1. Bi2CaRh in Cmcm: r2SCAN+rVV10 formation energy -0.44 eV/atom
2. Bi15S48Sc16Ta in R3: HSEsol formation energy -1.25 eV/atom